Computed values

## Si27C18O45H54 model of organosilicate glass (SiCOH) with a methyl-to-silicon ratio of 2:3, reaction Si-CH3 + HBr → Si-Br + CH4 of one molecule with one Si-CH3 bond, at one 1.83 Å bond picked as typical, with the attacked Si bonded to 3 O and 1 C, and the leaving C to 3 H and 1 Si at angles of 109°, 110° and 113° to the bond
PBE0-D3(BJ) on r2SCAN+rVV10 geometries results
remark: not checked against measurements; the glass is a bond-switching model
insertion energy of the intact molecule from the gas phase to a site beside the bond in the empty glass: -0.45 eV